Computed values

According to DFT (r2SCAN), monoclinic Rb<sub>2</sub>KPuF<sub>6</sub> in No. 12 has a plutonium site moment of 4.36 μB.

According to DFT (r2SCAN), monoclinic Cs<sub>5</sub>UO<sub>6</sub> in No. 12 has a uranium site moment of 0.05 μB.

At the DFT (r2SCAN) level, cubic Ba<sub>2</sub>ZrRuO<sub>6</sub> in No. 225 shows a ruthenium site moment of 1.14 μB and an oxygen site moment of 0.09 μB.

At the DFT (r2SCAN) level, monoclinic Cs<sub>2</sub>Sr<sub>2</sub>PuO<sub>6</sub> in No. 12 shows a plutonium site moment of 2.10 μB.

At the r2SCAN+U level, tetragonal MnFeCrO<sub>4</sub> in No. 91 shows a manganese site moment of 3.99 μB, an iron site moment of -3.96 μB and a chromium site moment of 2.50 μB.

At the r2SCAN+U level, orthorhombic cesium manganate (Cs<sub>2</sub>MnO<sub>4</sub>) in No. 62 shows a manganese site moment of 0.82 μB.

At the DFT (r2SCAN) level, tetragonal LaFe<sub>9</sub>Si<sub>4</sub> in No. 140 shows a lanthanum site moment of -0.19 μB and a silicon site moment of -0.10 μB.

At the DFT (r2SCAN) level, tetragonal CoNi<sub>2</sub>Al<sub>3</sub> in No. 123 shows a cobalt site moment of 0.82 μB and a nickel site moment of 0.14 μB.